gaseous CoH(CO)2, name: dicarbonylhydridocobalt; ωB97M-V//ωB97X-D3(BJ) (remark: spin-contaminated); share of the orbital emptied by vertical ionization that lies outside the free atoms' occupied shells 4 %; root-mean-square radius of the orbital emptied by vertical ionization 1.6 Å
gaseous tris(cyclopentadienyl)scandium (ScCp3), Sc atom (bonded to 15 C), isolated molecule; r2SCAN on r2SCAN+rVV10 geometries; Bader charge of Sc (ground state) 1.79 e; Bader charge of Sc (with the core hole, counting its charge) 1.62 e